Crystal & Symmetry & Functional & Result \\
\hline
tetragonal intermetallic NbMoAl6 & No. 123 & r²SCAN & Nb 4d partial density of states at the Fermi level per eV per Nb atom 0.23; Mo 4d partial density of states at the Fermi level per eV per Mo atom 0.29; Al 3p partial density of states at the Fermi level per eV per Al atom 0.051 \\
orthorhombic NaLiTcO4 (sodium lithium technetium oxide) & No. 63 & r²SCAN & minimum technetium–oxygen bond distance d_min 1.75 Å; minimum lithium–oxygen bond distance d_min 1.95 Å; minimum sodium–oxygen bond distance d_min 2.38 Å \\
Mg2PdGa6 & C2/m & r²SCAN & unscreened plasma frequency 6.45 eV; square root of the mean-square Fermi velocity 9.51 ×10⁵ m/s; resistivity–mean free path product (ρλ) 11.7 ×10⁻¹⁶ Ω m²; min. plasma freq. 5.78 eV; max. plasma freq. 6.89 eV; resistivity × MFP along the best axis 10.6 ×10⁻¹⁶ Ω m² \\
PdRhO4 & Fdd2 & r²SCAN & average Pd Bader charge 1.55 e; average Rh Bader charge 1.72 e; average O Bader charge -0.82 e \\
triclinic C20H14N4O4 & No. 2 & r²SCAN+rVV10 shifted to the HSE06 gap & refractive index n (λ → ∞) 2.04; high-frequency dielectric constant 4.15; optical constant n at 589 nm 2.48; Δn(λ → ∞) 0.975; birefringence value (Δn) at λ = 589 nm 1.874; direct-transition absorption onset at α = 1 × 10⁴ cm⁻¹ 2.41 eV \\
monoclinic TlCuOsCl6 (thallium copper osmium chloride) & No. 5 & r²SCAN+rVV10 & effective hole mass 19° away from the [101] direction 2.5 m_e; effective hole mass 14° away from the [10−1] direction 2.9 m_e; hole effective mass along [010] 7.0 m_e \\
rhombohedral LaI2F & No. 160 & r²SCAN+rVV10 & volume 31.2 Å^3/atom \\
Tl2NpF6 & P42/mnm & r²SCAN+U & calculated VBM–CBM gap 2.77 eV \\
tetragonal intermetallic ScGa2Al & No. 123 & r²SCAN & C_abs/V of a small sphere in water (400–700 nm) 8.8 μm²/μm³; C_abs/V of a small sphere in water (700–1350 nm) 4.6 μm²/μm³ \\
cubic intermetallic Y3Co6Al2 & No. 229 & r²SCAN & volume 16.1 Å^3/atom \\
monoclinic intermetallic Ca2Pt2InGa3 & No. 8 & r²SCAN & ħω_p (intraband, unscreened) 4.92 eV; minimum principal-axis bare plasma energy ħω_p,min 4.07 eV; energy of the lowest plasmon mode 13.10 eV; −ε_1/ε_2 at 633 nm 0.15; opaque-surface solar absorptance α_sol 40 %; VLT (10 nm film) 30 % \\
orthorhombic CsAmCdPo3 & No. 63 & r²SCAN+rVV10 & Cs 5p orbital occupancy per atom 6.0; centroid of the occupied Cs 5p PDOS (E_F = 0) -8.86 eV; Am 6d orbital occupancy per atom 2.0; centroid of the occupied Am 6d PDOS (E_F = 0) -3.31 eV; Am 5f orbital occupancy per atom 6.6; centroid of the occupied Am 5f PDOS (E_F = 0) -0.66 eV \\